First-principles data

alpha-Al2O3, vanadium substituting for Al, charge -1, spin 3/2, about C3 symmetry, nucleus: V with 6 O at 2.03 to 2.08 Å, part of the defect and with the most spin / DFT-HSE06 (remark: transition-metal guests' couplings missed their lab check; the orbital term is left out, and may be large) / A_iso(⁵¹V): -131 MHz / vanadium-51 axial hyperfine parameter b (with A∥ = a + 2b): 1.05 MHz
rhombohedral LaAlO3 (R-3c), interstitial Ru / r2SCAN with HSE06 band edges (remark: a lower state may be missing; less sure for a partly filled d or f shell; r2SCAN misplaces the host's 4f levels; a charge may not be stable; an unsure finite-size correction; the carriers may be the host's own; the host's gap may be too narrow) / (6+/5+) level relative to the valence band maximum: 0.25 eV / (6+/5+) level's depth below the conduction band minimum: 5.06 eV